Computed values

Formula	Symmetry	Case	Theory	Electron affinity [eV]	observed
gallium oxide Ga2O3	-	(100)-oriented film, about 12 Å thick, with In for the outermost Ga	PBEsol+D3(BJ)	4.62	-
calcium cadmium bromide CaCdBr4	-	two-dimensional structure	DFT (PBE)	4.10	-
β-GaSe	P63/mmc, No. 194	two-dimensional structure, 3 layers	PBE+D3(BJ)	4.04	GaSe (phase not stated): electron affinity 3.35 eV
B2PSb (11-20)	P3m1, No. 156	8.7 Å film	revPBE	4.32	-